DFT results

Formula & Theory & Remark & Hole barrier from the lower sheet into the upper [eV] \\
\hline
PbFI/GeH vdW heterojunction & r2SCAN+rVV10 with HSE06 band edges & this method failed a lab check: barrier for holes & 1.850 \\